Relaxed structures from a DFT study of a free-standing (112) film of 8 cation layers cut from tetragonal (P42/nmc) Hf0.5Zr0.5O2; indexed on a 3.6 × 3.6 × 5.2 Å cell, Hf and Zr in alternate planes, with 3 HCl taken up on each face per 37 Å² cell

They can include metastable forms, forms that only their symmetry keeps from distorting, and reference structures, such as a clean host or a free molecule. Many lattices were held, and may come from another functional. Learned potentials proposed many of the starting structures, and made any amorphous part.

A film (6 Cl, 6 H, 8 Hf, 32 O and 8 Zr atoms), relaxed in r2SCAN+rVV10:
60
Lattice="5.0625 0 0 0 7.2434 0 0 0 31.5" pbc="T T F"
Cl 3.375 3.843 7.022
H 4.577 0.42 7.131
Cl 1.198 6.647 7.107
H 3.719 1.794 7.154
O 3.724 0.844 7.423
H 4.675 5.797 8.252
Cl 1 2.328 8.483
O 4.069 5.802 9.034
Zr 2.643 0.324 9.237
Hf 2.714 4.065 9.391
O 1.665 5.806 9.746
O 3.495 2.205 9.759
O 3.81 0.12 11.028
O 1.334 3.709 11.001
O 1.31 0.658 11.096
Hf 5.013 2.198 11.12
Zr 0.129 5.847 11.064
O 3.856 4.253 11.175
O 3.774 2.1 12.708
O 1.322 5.751 12.705
Hf 2.547 0.404 12.867
Zr 2.535 4.023 12.905
O 1.277 2.327 13.101
O 3.788 5.965 13.139
O 1.264 0.254 14.532
O 3.781 3.825 14.599
Zr 0.027 2.24 14.726
Hf 0.018 5.882 14.703
O 3.776 0.641 14.847
O 1.291 4.269 14.819
O 1.31 2.169 16.323
O 3.807 5.734 16.303
Zr 2.521 0.488 16.505
Hf 2.531 4.083 16.505
O 1.262 6.084 16.64
O 3.782 2.408 16.792
O 1.209 4.029 18.092
Zr 5.044 5.983 18.236
O 3.437 0.069 18.308
Hf 4.997 2.467 18.434
O 0.977 0.698 18.482
O 3.731 4.39 18.523
O 3.611 2.151 19.872
O 0.95 5.703 20.043
Hf 2.259 0.62 20.129
Zr 2.525 4.239 20.192
O 1.179 2.647 20.256
O 3.317 6.268 20.809
O 0.527 0.532 21.424
O 4.099 4.046 21.488
Zr 0.127 2.454 22.047
Hf 4.973 5.903 21.978
O 1.405 4.331 22.249
Cl 2.928 1.441 22.652
H 2.055 4.429 22.987
O 0.971 6.6 23.784
H 1.911 6.353 23.97
Cl 3.563 5.364 24.056
H 0.796 0.237 24.177
Cl 0.4 2.337 24.478

A film (6 Cl, 6 H, 8 Hf, 32 O and 8 Zr atoms), relaxed in r2SCAN+rVV10:
60
Lattice="5.0625 0 0 0 7.2434 0 0 0 31.7" pbc="T T F"
Cl 2.078 3.989 7.008
H 1.699 6.066 7.219
H 0.638 0.019 7.349
Cl 4.056 1.01 7.275
O 1.562 6.973 7.567
H 0.512 1.986 8.373
Cl 4.587 4.975 8.705
O 1.134 2.056 9.138
Zr 2.635 0.439 9.373
Hf 2.424 3.892 9.418
O 3.536 2.296 9.832
O 1.975 5.829 9.978
O 4.284 0.101 10.59
Hf 0.007 2.106 11.133
O 1.335 3.697 11.168
Zr 0.24 5.726 11.237
O 1.609 0.725 11.367
O 3.933 4.173 11.434
O 4.051 1.864 12.848
O 1.453 5.736 12.9
Zr 2.651 4.058 13.02
O 3.985 6.143 13.145
Hf 2.562 0.437 13.17
O 1.555 2.366 13.421
O 3.924 3.908 14.623
O 1.265 0.266 14.744
Zr 0.095 2.262 14.861
Hf 0.017 5.867 14.883
O 3.8 0.655 15.101
O 1.344 4.314 15.064
O 1.294 2.184 16.542
O 3.809 5.713 16.485
Zr 2.517 0.532 16.711
Hf 2.488 4.12 16.748
O 1.256 6.133 16.86
O 3.78 2.499 16.952
O 1.176 4.06 18.305
Zr 5.029 6.021 18.438
O 3.454 0.14 18.492
Hf 4.96 2.487 18.625
O 0.968 0.737 18.707
O 3.703 4.443 18.747
O 3.574 2.198 20.069
Hf 2.23 0.665 20.347
O 0.93 5.746 20.253
Zr 2.502 4.277 20.408
O 1.145 2.694 20.466
O 3.299 6.316 21.011
O 0.505 0.578 21.637
O 4.073 4.089 21.706
Hf 4.949 5.947 22.185
Zr 0.108 2.502 22.261
O 1.382 4.378 22.464
Cl 2.907 1.488 22.861
H 2.031 4.477 23.202
O 0.949 6.646 23.99
H 1.889 6.4 24.179
Cl 3.541 5.414 24.267
H 0.772 0.281 24.387
Cl 0.383 2.385 24.692

A film (6 Cl, 6 H, 8 Hf, 32 O and 8 Zr atoms), relaxed in r2SCAN+rVV10:
60
Lattice="5.0625 0 0 0 7.2434 0 0 0 31.5" pbc="T T F"
Cl 1.706 0.21 7.016
Cl 3.927 3.01 7.141
H 0.571 4.028 7.176
H 1.425 5.4 7.193
O 1.42 4.454 7.476
H 0.431 2.23 8.28
Cl 4.119 5.915 8.49
O 1.05 2.227 9.057
Hf 2.476 3.936 9.282
Zr 2.408 0.451 9.384
O 3.465 2.183 9.772
O 1.647 5.823 9.78
O 3.774 0.09 11.041
O 1.302 3.742 11.044
Hf 4.999 2.228 11.08
O 3.805 4.268 11.085
Zr 0.105 5.821 11.129
O 1.261 0.652 11.191
O 3.811 2.115 12.707
O 1.35 5.751 12.73
Hf 2.589 0.407 12.907
Zr 2.578 4.024 12.896
O 1.341 2.33 13.135
O 3.834 5.937 13.141
O 1.284 0.25 14.557
O 3.817 3.821 14.611
Zr 0.068 2.239 14.727
Hf 0.059 5.865 14.722
O 3.79 0.643 14.83
O 1.327 4.264 14.836
O 1.339 2.166 16.339
O 3.837 5.737 16.309
Zr 2.553 0.484 16.515
Hf 2.572 4.074 16.513
O 1.294 6.075 16.653
O 3.815 2.392 16.8
O 1.257 4.023 18.107
Zr 0.019 5.978 18.25
O 3.471 0.056 18.316
Hf 5.042 2.462 18.436
O 1.016 0.691 18.489
O 3.777 4.379 18.524
O 3.652 2.143 19.872
Hf 2.302 0.611 20.134
O 0.994 5.696 20.051
Zr 2.568 4.228 20.196
O 1.222 2.637 20.263
O 3.364 6.258 20.81
O 0.57 0.523 21.431
O 4.143 4.036 21.491
Hf 5.016 5.894 21.983
Zr 0.172 2.445 22.054
O 1.45 4.322 22.253
Cl 2.974 1.43 22.657
H 2.1 4.42 22.991
O 1.015 6.59 23.789
H 1.955 6.341 23.977
Cl 3.606 5.352 24.061
H 0.842 0.228 24.181
Cl 0.451 2.329 24.484

A film (6 Cl, 6 H, 8 Hf, 32 O and 8 Zr atoms), relaxed in r2SCAN+rVV10:
60
Lattice="5.0625 0 0 0 7.2434 0 0 0 31.4" pbc="T T F"
Cl 1.636 0.176 6.999
Cl 3.852 2.987 7.105
H 0.484 4 7.162
H 1.346 5.371 7.173
O 1.333 4.428 7.466
H 0.356 2.2 8.243
Cl 4.036 5.876 8.475
O 0.967 2.196 9.026
Hf 2.385 3.921 9.268
Zr 2.335 0.423 9.368
O 3.378 2.174 9.734
O 1.567 5.806 9.776
O 3.725 0.09 10.991
Hf 4.91 2.197 11.021
O 1.226 3.704 11.041
O 3.735 4.247 11.073
Zr 0.04 5.807 11.139
O 1.209 0.652 11.2
O 3.838 2.075 12.709
O 1.339 5.737 12.71
Hf 2.545 0.405 12.913
Zr 2.546 4.02 12.886
O 3.842 5.969 13.095
O 1.402 2.306 13.209
O 3.841 3.878 14.517
O 1.32 0.179 14.613
Zr 0.022 2.247 14.712
Hf 5.059 5.863 14.721
O 3.816 0.609 14.826
O 1.319 4.294 14.881
O 1.279 2.136 16.347
O 3.858 5.691 16.345
Zr 2.593 0.488 16.539
Hf 2.539 4.115 16.539
O 3.804 2.491 16.663
O 1.396 6.045 16.838
O 4.095 0.388 17.963
Hf 0.017 2.31 18.255
O 1.455 3.84 18.296
Zr 0.095 5.94 18.411
O 3.972 4.255 18.514
O 1.515 0.875 18.566
O 1.353 5.817 20.016
O 4.114 2.014 20.051
Zr 2.736 4.265 20.172
O 3.826 6.297 20.241
Hf 2.504 0.648 20.3
O 1.722 2.65 20.831
O 4.472 4.159 21.435
O 0.971 0.461 21.597
Hf 4.928 6.096 21.988
Zr 0.073 2.313 22.054
O 3.635 0.695 22.283
Cl 2.027 5.018 22.716
H 3.017 0.759 23.05
O 4.066 3.023 23.861
Cl 1.5 1.747 24.149
H 3.14 2.738 24.075
H 4.204 3.933 24.204
Cl 4.586 6.009 24.401
